{"formula": "polar orthorhombic (Pca21) ZrO2 with Gd on 6.25% of the cation sites and compensating vacancies on 1.56% of the O sites", "case": "clamped to the polar phase's (111) plane at -1% biaxial strain, in its own lowest orientation, one quasi-random Zr30Gd2O63 cell", "xc": "r2SCAN+rVV10", "mean qB(Gd) [e]": 2.21, "mean qB(Zr) [e]": 2.68, "mean qB(O) [e]": -1.35}